First-principles data

When rhombohedral SrLa2Pt (space group R-3m) is calculated with DFT-r2SCAN, the unscreened plasma energy of free electrons is 2.45 eV, the least unscreened plasma energy over polarisations is 2.39 eV, the lowest plasmon is 10.21 eV, the plasmonic quality −ε1/ε2 at 633 nm is 0.65, the sunlight absorbed by an opaque piece is 40 % and the daylight through a 10 nm film is 45 %.
We ran r2SCAN+rVV10 on rhombohedral SrLaRh (space group R-3m) and found that its unscreened plasma energy of free electrons is 2.46 eV, its lowest plasmon is 10.08 eV, its sunlight absorbed by an opaque piece is 49 %, its daylight through a 10 nm film is 33 %, its width of hyperbolic range is 0.00 eV and its mean interband ε2 from 800 to 2500 nm is 27.
We ran DFT-r2SCAN on rhombohedral PdPtCu2 (space group R3m) and found that its unscreened plasma energy of free electrons is 6.63 eV, its least unscreened plasma energy over polarisations is 5.08 eV, its plasmonic quality −ε1/ε2 at 633 nm is 0.58, its sunlight absorbed by an opaque piece is 30 %, its daylight through a 10 nm film is 25 % and its width of hyperbolic range is 0.00 eV.
When trigonal Sc4Ag3Au2 (space group P-3m1) is calculated with DFT-r2SCAN, the unscreened plasma energy of free electrons is 3.06 eV, the least unscreened plasma energy over polarisations is 2.92 eV, the lowest plasmon is 11.19 eV, the plasmonic quality −ε1/ε2 at 633 nm is 0.59, the sunlight absorbed by an opaque piece is 40 % and the daylight through a 10 nm film is 45 %.